Q: What does DFT-r2SCAN give for substitutional Lu on the Hf site neighboring substitutional S on the O site in baddeleyite-type hafnia (q = +3, 3-fold coordinated O site, host O–Hf bond lengths 2.04–2.14 Å)?
A: The net atomic charge from Bader analysis for one O atom 3.8 Å from the center of the defect is -1.35 e, the net atomic charge from Bader analysis for one O atom 3.9 Å from the center of the defect is -1.29 e, the net atomic charge from Bader analysis for one O atom 4.0 Å from the center of the defect is -1.33 e, the net atomic charge from Bader analysis for one O atom 4.3 Å from the center of the defect is -1.33 e, the net atomic charge from Bader analysis for one Hf atom 4.7 Å from the center of the defect is 2.67 e and the net atomic charge from Bader analysis for one O atom 4.8 Å from the center of the defect is -1.33 e.